First-principles data

transition-state theory on rev-vdW-DF2//r2SCAN+rVV10 run on amorphous SiO2 with 4.1 OH per nm², reaction O-H* + Mo(NMe2)4 → O-Mo(NMe2)3* + HNMe2 (Mo(NMe2)4 = tetrakis(dimethylamido)molybdenum) at a full inhibitor layer of (dimethylamino)trimethylsilane (bound by SiMe3(NMe2) + H* → SiC3H9* + C2H7N; 2.8 per nm²), less one molecule per cell,, 1.45 nm² cell, gas at 10 Pa (remark: not checked against measurements; from a constrained structure, not a true saddle; its electronic state is in doubt; one patch of a glass that a learned potential made; the slab has a lower form; with estimated vibrations) finished: Arrhenius activation energy of the reaction from the adsorbed state at 250 °C = 1.02 eV, base-10 logarithm of the unimolecular rate constant from the adsorbed state in s⁻¹ at 250 °C = 0.0, lg(k_rev/s⁻¹), T = 250 °C = 2.3, log10 of the reaction probability per impingement at T = 250 °C = -14.4